First-principles data

Crystal	Case	Functional	Remark	Result
substrate-free Hf0.5Zr0.5O2 film with a thickness of 5 cation layers, cut parallel to the (111) plane of the polar Pca21 crystal	polarization along the c axis, alternating Hf/Zr layers, coverage of 1 HCl per 45 Å² on each surface	r2SCAN+rVV10	not checked against measurements; sensitive to the arrangement of H	vacuum level (VL) offset of the +P face with respect to the −P face -1.60 eV; IE shift vs. bare film (from bulk Ev, avg. of both faces) 0.92 eV
substrate-free ZrO2 film with a thickness of 5 cation layers, cut parallel to the (111) plane of the polar Pca21 crystal	polar axis along c, 2 O per surface replaced by 2 F each, per 46 Å² cell	r2SCAN on r2SCAN+rVV10 geometries	not checked against measurements; it may have no barrier to the lower form; only metastable	vacuum level (VL) offset of the +P face with respect to the −P face -1.30 eV
substrate-free HfO2 film with a thickness of 5 cation layers, cut parallel to the (111) plane of the polar Pca21 crystal	c-axis polarization, 3 H2O added to each side of the slab, in-plane cell area 45 Å²	r2SCAN on r2SCAN+rVV10 geometries	not checked against measurements; sensitive to the arrangement of H	vacuum level (VL) offset of the +P face with respect to the −P face -2.10 eV